DFT results

## IrLi2AgH6 (#164)
SG4 results
formation energy: -0.2 eV/atom

## MoTi2S4Se2 (#8)
rev-vdW-DF2 results
formation energy: -1.1 eV/atom

## CsZnIrCl6 (P312)
SevenNet-l3i5+D3(BJ) (machine-learned potential) results
formation energy: -1.1 eV/atom

## BiScCd2O6 (#146)
SevenNet-0 (machine-learned potential) results
formation energy: -1.6 eV/atom

## ZnLiSrAs2 (#119)
r2SCAN meta-GGA results
formation energy: -0.9 eV/atom

## BiCsSe2 (#160)
r2SCAN meta-GGA results
formation energy: -0.9 eV/atom

## HfV4C4P (I4/mmm)
DFT-LDA results
remark: doubtful: it includes the strain energy of another functional's geometry
formation energy: -0.2 eV/atom

## ZnAu2GeS4 (#31)
r2SCAN-L results
remark: doubtful: it includes the strain energy of another functional's geometry
formation energy: -0.3 eV/atom

## SnZn3Se4 (#121)
DFT-LDA results
remark: doubtful: it includes the strain energy of another functional's geometry
formation energy: -0.4 eV/atom

## C6H12N2O8 (#2)
rVV10 results
formation energy: -0.8 eV/atom

## Sn2CuAs3 (#9)
SOGGA11 results
formation energy: 0.0 eV/atom

## VCa2O4 (#55), ferromagnetic
r2SCAN meta-GGA results
formation energy: -3.1 eV/atom

## ordered Al0.625Ga0.375Sb0.5As0.5 (#8)
DFT-LDA results
remark: doubtful: it includes the strain energy of another functional's geometry
formation energy: -0.1 eV/atom

## SnZn4Se5 (I4/mmm)
HSE06 hybrid DFT results
remark: doubtful: it includes the strain energy of another functional's geometry
formation energy: -0.5 eV/atom

## AuNaKRbF6 (#216)
r2SCAN meta-GGA results
formation energy: -2.2 eV/atom

## AlCu3Ca2Ge4 (#115)
LAK results
remark: doubtful: it includes the strain energy of another functional's geometry
formation energy: -0.3 eV/atom

## GaAgZr (#194)
optB88-vdW results
formation energy: -0.3 eV/atom

## TiRu2Ni3Al4 (P4mm)
SevenNet-0 (machine-learned potential) results
formation energy: -0.7 eV/atom

## Ga2Pt4TaSc (#187)
DFT (PBEsol) results
formation energy: -0.8 eV/atom

## Ag8Si (I4/mmm)
DFT (PBEsol) results
formation energy: 0.1 eV/atom

## Ta2Mn4FeIr (Pm)
MACE-MPA-0 (machine-learned potential) results
remark: not the ground state
formation energy: -0.1 eV/atom

## RuAl2B2 (P4/mbm)
optB86b-vdW results
formation energy: -0.3 eV/atom

## ordered Cs0.5Na0.5MgSb0.75As0.25 (#107)
SCAN results
formation energy: -0.6 eV/atom

## NbW2S6 (Cm)
DFT-LDA results
remark: doubtful: it includes the strain energy of another functional's geometry
formation energy: -1.1 eV/atom